{"formula": "hexagonal lanthanum sesquioxide", "case": "nickel at the lanthanum position, total spin moment of 5 μB in the +2 charge state and 4 μB in the +1 charge state", "xc": "r2SCAN", "remark": "the same atoms are lower as another defect; the spin is unsure; the host also self-traps holes; such energies were too low in their lab check", "vertical optical ionization energy, hole to the valence band, initial charge state +2 [eV]": 0.59}
{"formula": "wurtzite ZnO", "sg": "P63mc", "case": "Ru on Zn's site, net spin 0 μB at charge +2 and 1 μB at charge +1, in a metastable form at charge +1", "xc": "HSE06", "remark": "a lower electronic state was found; such energies were too low in their lab check", "E_abs for electron photoemission to the conduction band from q = +1 (vertical) [eV]": 1.84, "vertical emission energy for recombination of a valence band hole with the defect in charge state +1 [eV]": 0.70}
{"formula": "4H-SiC", "sg": "P63mc", "case": "As on Si's site next to interstitial H, on the quasi-cubic site of Si, net spin 0 μB at charge +2 and 1 μB at charge +1, in a metastable form at charge +2", "xc": "DD-r2SCAN", "remark": "one charge is never the lowest (negative U); the pair isn't bound at some charges; such values missed their lab check", "E_abs for electron photoemission to the conduction band from q = +1 (vertical) [eV]": 3.10, "vertical emission energy for recombination of a valence band hole with the defect in charge state +1 [eV]": 0.40}
{"formula": "monoclinic hafnium(IV) oxide", "case": "magnesium–vacancy complex (Mg_Hf–V_O), on O bonded to 3 Hf at 2.08 Å on average, magnetization 0 μB per cell at charge 0 and 1 μB per cell at charge -1, not the lowest-energy form at charge 0", "xc": "r2SCAN", "remark": "such energies were too low in their lab check", "E_abs for electron photoemission to the conduction band from q = -1 (vertical) [eV]": 2.14}
{"formula": "bixbyite yttrium sesquioxide", "case": "manganese at the yttrium position, Y site in a shell of 6 O, mean radius 2.28 Å, charge states +2 and +1 with net moments of 4 μB and 3 μB respectively", "xc": "DD-r2SCAN", "remark": "the same atoms are lower as another defect; the host also self-traps holes; such values missed their lab check", "vertical optical ionization energy, hole to the valence band, initial charge state +2 [eV]": 2.37}
{"formula": "HfZrO4", "sg": "Pc", "case": "Y on Zr's site, net spin 2 μB at charge +1 and 1 μB at charge 0", "xc": "DD-r2SCAN", "remark": "the same atoms are lower as another defect; the host also self-traps holes; such values missed their lab check", "vertical optical ionization energy, hole to the valence band, initial charge state +1 [eV]": 2.12}
{"formula": "monoclinic zirconium(IV) oxide", "sg": "P2_1/c", "case": "vanadium at the zirconium position, total spin moment of 2 μB in the -1 charge state and 3 μB in the -2 charge state", "xc": "HISS", "remark": "such values missed their lab check", "E_abs for electron photoemission to the conduction band from q = -2 (vertical) [eV]": 2.35}
{"formula": "beta-Ga2O3", "sg": "C2/m", "case": "Ca on Ga's site next to a vacancy of O, on the O site with 3 Ga neighbours at a mean 1.91 Å and the Ga site with 6 O neighbours at a mean 2.00 Å, net spin 1 μB at charge +2 and 0 μB at charge +1, in a metastable form at charge +2", "xc": "HISS", "remark": "the host also self-traps holes; such values missed their lab check", "vertical optical ionization energy, hole to the valence band, initial charge state +2 [eV]": 2.36}
{"formula": "rutile (titanium(IV) oxide)", "case": "ruthenium at the titanium position, total spin moment of 2 μB in the +2 charge state and 3 μB in the +1 charge state", "xc": "HISS", "remark": "a lower electronic state was found; depends on the cell's size; the host also self-traps holes; such values missed their lab check", "vertical optical ionization energy, hole to the valence band, initial charge state +2 [eV]": 1.62}
{"formula": "Si2N2O", "sg": "Cmc21", "case": "Bi on Si's site, net spin 0 μB at charge -1 and 1 μB at charge -2", "xc": "HISS", "remark": "it has rearranged away from the named sites; one charge is never the lowest (negative U); such values missed their lab check", "E_abs for electron photoemission to the conduction band from q = -2 (vertical) [eV]": 2.14, "vertical emission energy for recombination of a valence band hole with the defect in charge state -2 [eV]": 5.29}
{"formula": "carbon", "sg": "Fd-3m", "case": "interstitial boron, net spin moment: 0 μB for charge -1, 1 μB for charge -2, metastable defect configuration for charge -1", "xc": "r2SCAN", "remark": "the same atoms are lower as another defect; one charge would lose its carrier to a band; such energies were too low in their lab check", "E_abs for electron photoemission to the conduction band from q = -2 (vertical) [eV]": 0.17, "vertical emission energy for recombination of a valence band hole with the defect in charge state -2 [eV]": 4.19}
{"formula": "alpha-quartz silicon(IV) oxide", "sg": "P3_221", "case": "carbon–vacancy complex (C_Si–V_O), total spin moment of 1 μB in the -1 charge state and 0 μB in the -2 charge state", "xc": "HISS", "remark": "it has rearranged away from the named sites; such values missed their lab check", "E_abs for electron photoemission to the conduction band from q = -2 (vertical) [eV]": 1.98, "vertical emission energy for recombination of a valence band hole with the defect in charge state -2 [eV]": 6.99}
{"formula": "beta-trisilicon tetranitride", "case": "phosphorus–phosphorus complex (P_Si–P_Si), total spin moment of 0 μB in the 0 charge state and 1 μB in the -1 charge state", "xc": "HISS", "remark": "it has rearranged away from the named sites; one charge is never the lowest (negative U); such values missed their lab check", "E_abs for electron photoemission to the conduction band from q = -1 (vertical) [eV]": 3.55, "vertical emission energy for recombination of a valence band hole with the defect in charge state -1 [eV]": 3.07}
{"formula": "tetragonal strontium titanium trioxide", "case": "rhenium at the titanium position, total spin moment of 1 μB in the +2 charge state and 2 μB in the +1 charge state", "xc": "r2SCAN", "remark": "depends on the cell's size; may include a distortion of the host itself; such energies were too low in their lab check", "E_abs for electron photoemission to the conduction band from q = +1 (vertical) [eV]": 1.28, "vertical emission energy for recombination of a valence band hole with the defect in charge state +1 [eV]": 1.02}
{"formula": "theta-aluminum(III) oxide", "case": "hafnium at the aluminum position, Al site in a shell of 6 O, mean radius 1.93 Å, charge states 0 and -1 with net moments of 1 μB and 0 μB respectively", "xc": "HSE06", "remark": "such energies were too low in their lab check", "E_abs for electron photoemission to the conduction band from q = -1 (vertical) [eV]": 2.48, "vertical emission energy for recombination of a valence band hole with the defect in charge state -1 [eV]": 4.09}
{"formula": "rutile germanium(IV) oxide", "sg": "P4_2/mnm", "case": "missing oxygen atom, total spin moment of 0 μB in the +2 charge state and 1 μB in the +1 charge state", "xc": "HISS", "remark": "one charge is never the lowest (negative U); such values missed their lab check", "E_abs for electron photoemission to the conduction band from q = +1 (vertical) [eV]": 2.98, "vertical emission energy for recombination of a valence band hole with the defect in charge state +1 [eV]": 2.06}
{"formula": "wurtzite beryllium monoxide", "sg": "P6_3mc", "case": "fluorine at the oxygen position, net spin moment: 1 μB for charge -2, 0 μB for charge -3, metastable defect configuration for charge -3", "xc": "HISS", "remark": "one charge is never the lowest (negative U); such values missed their lab check", "E_abs for electron photoemission to the conduction band from q = -3 (vertical) [eV]": 2.96, "vertical emission energy for recombination of a valence band hole with the defect in charge state -3 [eV]": 7.89}
{"formula": "bixbyite diindium trioxide", "sg": "Ia-3", "case": "nitrogen–hydrogen complex (N_O–H_i), net spin moment: 1 μB for charge +3, 0 μB for charge +2, metastable defect configuration for charge +2", "xc": "HSE06", "remark": "it has rearranged away from the named sites; one charge is never the lowest (negative U); a lower electronic state was found; the pair isn't bound at some charges; such energies were too low in their lab check", "E_abs for electron photoemission to the conduction band from q = +2 (vertical) [eV]": 2.54}
{"formula": "gallium monophosphide", "case": "tantalum at the gallium position, total spin moment of 2 μB in the 0 charge state and 1 μB in the -1 charge state", "xc": "r2SCAN", "remark": "the spin is unsure; such energies were too low in their lab check", "E_abs for electron photoemission to the conduction band from q = -1 (vertical) [eV]": 0.10, "vertical emission energy for recombination of a valence band hole with the defect in charge state -1 [eV]": 1.75}
{"formula": "diamond cubic Si", "sg": "Fd-3m", "case": "Sb on Si's site next to interstitial F, net spin 0 μB at charge +2 and 1 μB at charge +1", "xc": "HISS", "remark": "one charge is never the lowest (negative U); the pair isn't bound at some charges; such values missed their lab check", "E_abs for electron photoemission to the conduction band from q = +1 (vertical) [eV]": 0.69, "vertical emission energy for recombination of a valence band hole with the defect in charge state +1 [eV]": 0.73}
{"formula": "InGaZnO4", "sg": "P2/m", "case": "Ga on Zn's site next to W on In's site, with its cations ordered, on the In site with 6 O neighbours at a mean 2.19 Å, net spin 1 μB at charge +3 and 2 μB at charge +2", "xc": "r2SCAN", "remark": "the pair isn't bound at some charges; such energies were too low in their lab check", "E_abs for electron photoemission to the conduction band from q = +2 (vertical) [eV]": 1.12, "vertical emission energy for recombination of a valence band hole with the defect in charge state +2 [eV]": 0.67}
{"formula": "MgO", "sg": "Fm-3m", "case": "Sc on Mg's site, net spin 0 μB at charge +1 and 1 μB at charge 0", "xc": "r2SCAN", "remark": "such energies were too low in their lab check", "E_abs for electron photoemission to the conduction band from q = 0 (vertical) [eV]": 1.40, "vertical emission energy for recombination of a valence band hole with the defect in charge state 0 [eV]": 4.30}
{"formula": "ZrSiO4", "sg": "I41/amd", "case": "F on O's site, net spin 0 μB at charge +1 and 1 μB at charge 0", "xc": "HSE06", "remark": "one charge is never the lowest (negative U); such energies were too low in their lab check", "E_abs for electron photoemission to the conduction band from q = 0 (vertical) [eV]": 1.68, "vertical emission energy for recombination of a valence band hole with the defect in charge state 0 [eV]": 4.78}